Task: estimate the r²SCAN result for the (100) surface of Ag2GeSSe2 (space group Cmc21) (18.2 Å film).
Answer: surface formation energy 0.1 J m-2

Task: estimate the r²SCAN+SOC result for CdHg$_{2}$S$_{4}$Zn(100) (space group I$\bar{4}$2m, no. 121) (11.5 Å thick) (remark: doubtful: it includes the strain energy of another functional's geometry).
Answer: surface formation energy 0.7 J m-2

Q: What does PBEsol give for the (100) surface of ScZr2Co (space group Pnma) (9.2 Å film)?
A: The surface formation energy is 1.9 J m-2.

Task: estimate the HSE06 result for the (100) surface of Y3Sn7 (space group Cmmm) (8.7 Å film) (remark: doubtful: it includes the strain energy of another functional's geometry).
Answer: surface formation energy 0.8 J m-2

Task: estimate the LDA result for the (010) surface of YNiZn3 (space group P21/m) (8.0 Å film) (remark: doubtful: it includes the strain energy of another functional's geometry).
Answer: surface formation energy 1.5 J m-2

Task: estimate the PBEsol result for BPt$_{2}$Yb(11$\bar{2}$0) (space group P6$_{2}$22, no. 180) (6.2 Å thick).
Answer: surface formation energy 1.9 J m-2

Task: estimate the PET-OMAD-S (machine-learned potential) result for Ge$_{3}$Ti$_{4}$W(101) (space group I4/mcm, no. 140) (4.5 Å thick).
Answer: surface formation energy 2.0 J m-2

Task: estimate the r²SCAN result for CuMg$_{5}$Rh$_{6}$(001) (space group Immm, no. 71) (6.5 Å thick).
Answer: surface formation energy 1.8 J m-2